Calculated properties

Q: What does r2SCAN + spin-orbit coupling give for electrons in half-Heusler HoPtBi (remark: The undoped crystal's own electrons and holes change the coefficient by 10 μV/K or more up to 10¹⁹ per cm³ at 300 K, up to 10²⁰ at 600 K and up to 10²⁰ at 900 K, and the second set's often at heavier doping and lower temperature too. Those values hang on the overlap, and on giving electrons and holes the same relaxation time. In the DFT code and without spin-orbit coupling, HSE06 gives these bands no gap)?
A: The thermopower at 600 K for a doping level of 1e+18 cm⁻³ is -62 uV/K, the thermopower at 600 K for a doping level of 1e+19 cm⁻³ is -73 uV/K, the thermopower at 600 K for a doping level of 1e+20 cm⁻³ is -106 uV/K and the thermopower at 600 K for a doping level of 1e+21 cm⁻³ is -67 uV/K.

Task: estimate the HSE06 + spin-orbit coupling result for holes in O5 Si1 Sn1 Sr1 (C2/c).
Answer: thermopower at 600 K for a doping level of 1e+18 cm⁻³ 743 uV/K, thermopower at 600 K for a doping level of 1e+19 cm⁻³ 544 uV/K, thermopower at 600 K for a doping level of 1e+20 cm⁻³ 346 uV/K and thermopower at 600 K for a doping level of 1e+21 cm⁻³ 147 uV/K

Task: estimate the r2SCAN + spin-orbit coupling result for holes in Ca5Ge3 (I4/mcm) (remark: The undoped crystal's own electrons and holes change the coefficient by 10 μV/K or more up to 10²¹ per cm³ at 300 K, up to 10²¹ at 600 K and up to 10²¹ at 900 K, and the second set's often at heavier doping and lower temperature too. Those values, of which some even have their sign reversed, hang on the overlap, and on giving electrons and holes the same relaxation time. r2SCAN can close a real gap. HSE06 gives these bands no gap).
Answer: thermopower at 600 K for a doping level of 1e+18 cm⁻³ -31 uV/K, thermopower at 600 K for a doping level of 1e+19 cm⁻³ -31 uV/K, thermopower at 600 K for a doping level of 1e+20 cm⁻³ -23 uV/K and thermopower at 600 K for a doping level of 1e+21 cm⁻³ 36 uV/K

Task: estimate the r2SCAN + spin-orbit coupling result for holes in FePTe (P21/c) (remark: The undoped crystal's own electrons and holes change the coefficient by 10 μV/K or more up to 10¹⁹ per cm³ at 900 K, and the second set's often at heavier doping and lower temperature too. Those values, of which some even have their sign reversed, hang on the gap, and on giving electrons and holes the same relaxation time. r2SCAN usually makes a gap too narrow).
Answer: thermopower at 600 K for a doping level of 1e+18 cm⁻³ 796 uV/K, thermopower at 600 K for a doping level of 1e+19 cm⁻³ 604 uV/K, thermopower at 600 K for a doping level of 1e+20 cm⁻³ 407 uV/K and thermopower at 600 K for a doping level of 1e+21 cm⁻³ 215 uV/K

Task: estimate the r2SCAN + spin-orbit coupling result for holes in Bi1 F8 Sb1 (P2₁/m) (remark: The holes are so heavy that they may hop rather than move in bands, which the calculation assumes).
Answer: thermopower at 600 K for a doping level of 1e+18 cm⁻³ 781 uV/K, thermopower at 600 K for a doping level of 1e+19 cm⁻³ 583 uV/K, thermopower at 600 K for a doping level of 1e+20 cm⁻³ 384 uV/K and thermopower at 600 K for a doping level of 1e+21 cm⁻³ 186 uV/K

Task: estimate the HSE06 + spin-orbit coupling result for electrons in Al1 Na1 O2 (Pna2₁).
Answer: thermopower at 600 K for a doping level of 1e+18 cm⁻³ -476 uV/K, thermopower at 600 K for a doping level of 1e+19 cm⁻³ -281 uV/K and thermopower at 600 K for a doping level of 1e+20 cm⁻³ -112 uV/K

Task: estimate the r2SCAN + spin-orbit coupling result for electrons in Ag1 As2 (P2₁/c) (remark: The undoped crystal's own electrons and holes change the coefficient by 10 μV/K or more up to 10¹⁸ per cm³ at 600 K and up to 10¹⁹ at 900 K, and the second set's often at heavier doping and lower temperature too. Those values hang on the gap, and on giving electrons and holes the same relaxation time. r2SCAN usually makes a gap too narrow. HSE06 gives these bands a gap of 0.95 eV).
Answer: thermopower at 600 K for a doping level of 1e+18 cm⁻³ -550 uV/K, thermopower at 600 K for a doping level of 1e+19 cm⁻³ -399 uV/K, thermopower at 600 K for a doping level of 1e+20 cm⁻³ -222 uV/K and thermopower at 600 K for a doping level of 1e+21 cm⁻³ -84 uV/K

Q: What does HSE06 + spin-orbit coupling give for electrons in SrLaAlS4 (P21/m)?
A: The thermopower at 600 K for a doping level of 1e+18 cm⁻³ is -516 uV/K, the thermopower at 600 K for a doping level of 1e+19 cm⁻³ is -321 uV/K and the thermopower at 600 K for a doping level of 1e+20 cm⁻³ is -146 uV/K.

Q: What does HSE06 + spin-orbit coupling give for holes in Ba1 O3 Zr1 (Imma)?
A: The thermopower at 600 K for a doping level of 1e+18 cm⁻³ is 812 uV/K, the thermopower at 600 K for a doping level of 1e+19 cm⁻³ is 614 uV/K, the thermopower at 600 K for a doping level of 1e+20 cm⁻³ is 416 uV/K and the thermopower at 600 K for a doping level of 1e+21 cm⁻³ is 220 uV/K.

Task: estimate the r2SCAN + spin-orbit coupling result for holes in Ga2 Ir1 (Cmcm) (remark: The undoped crystal's own electrons and holes change the coefficient by 10 μV/K or more up to 10²¹ per cm³ at 300 K, up to 10²¹ at 600 K and up to 10²¹ at 900 K, and the second set's often at heavier doping and lower temperature too. Those values hang on the overlap, and on giving electrons and holes the same relaxation time. HSE06 gives these bands no gap).
Answer: thermopower at 600 K for a doping level of 1e+18 cm⁻³ 2 uV/K, thermopower at 600 K for a doping level of 1e+19 cm⁻³ 2 uV/K, thermopower at 600 K for a doping level of 1e+20 cm⁻³ 2 uV/K and thermopower at 600 K for a doping level of 1e+21 cm⁻³ 0 uV/K

Task: estimate the r2SCAN + spin-orbit coupling result for holes in Ag1 O6 Ta1 W1 (R3).
Answer: thermopower at 600 K for a doping level of 1e+18 cm⁻³ 812 uV/K, thermopower at 600 K for a doping level of 1e+19 cm⁻³ 614 uV/K, thermopower at 600 K for a doping level of 1e+20 cm⁻³ 415 uV/K and thermopower at 600 K for a doping level of 1e+21 cm⁻³ 216 uV/K

Q: What does r2SCAN + spin-orbit coupling give for holes in Ag1 O4 V1 Zn1 (I-4) (remark: The holes are so heavy that they may hop rather than move in bands, which the calculation assumes)?
A: The thermopower at 600 K for a doping level of 1e+18 cm⁻³ is 870 uV/K, the thermopower at 600 K for a doping level of 1e+19 cm⁻³ is 672 uV/K, the thermopower at 600 K for a doping level of 1e+20 cm⁻³ is 473 uV/K and the thermopower at 600 K for a doping level of 1e+21 cm⁻³ is 273 uV/K.